Calculated properties

With r2SCAN+rVV10, we obtain for the reaction Ta-O + NH3 → Ta-NH2 + H-O of one molecule with one Ta-O bond in a-Ta2O5 (transition state for one 2.04 Å Ta–O bond chosen for a low TS energy, attacked Ta bonded to 6 O, leaving O bonded to 2 Ta with a bond angle of 159°) (remark: a learned potential made the glass; other bonds change too; the attacked bond doesn't fully break; a higher saddle may lie on the way) a Ta–O distance (attacked atom to leaving atom) of 2.34 angstrom, a distance between the attacked Ta and the N of the molecule of 2.26 angstrom, a N(molecule)–H(transferred) distance of 1.39 angstrom and a distance d(O–H) between the leaving and transferred atoms of 1.10 angstrom.